DFT results

a learned potential predicts that amorphous As19Se81 has a density ρ of 4.151 g/cm³, a total atom concentration of 31.97 atoms/nm³ and an average coordination number of 2.191.
r2SCAN meta-GGA predicts that glassy Al<sub>0.72</sub>Mg<sub>0.23</sub>Nb<sub>0.05</sub>O<sub>1.435</sub> (remark: a learned potential made the glass) has a DC dielectric constant of 9.22.
r²SCAN with HSE06's shift gives glassy As<sub>24</sub>Ge<sub>44</sub>Se<sub>32</sub> (remark: a learned potential made the glass; this method failed a lab check: Tauc gap, between like materials) a calculated Tauc optical gap of 0.816 eV.
r²SCAN with HSE06's shift predicts that glassy Ge<sub>23</sub>S<sub>31</sub>Se<sub>46</sub> (remark: a learned potential made the glass; this method failed a lab check: Tauc gap, between like materials) has a calculated Tauc optical gap of 2.07 eV.